DFT results

At the r2SCAN level, missing O atom with 2 F atoms added, near the boundary of amorphous HfO$_{2}$ on amorphous InGa$_{3}$Zn$_{2}$O$_{8}$ (6.3 Å into the a-InGa$_{3}$Zn$_{2}$O$_{8}$ from interface 1) (remark: one site in one model; a nearby site is lower; a lower state of another sort isn't counted; a lower structure may be missing; not checked against measurements) shows a binding energy (positive if bound) relative to 2 separate atoms of interstitial F 5.4 Å into the amorphous InGa$_{3}$Zn$_{2}$O$_{8}$, Fermi level at the VBM of amorphous InGa$_{3}$Zn$_{2}$O$_{8}$ of 3.27 eV.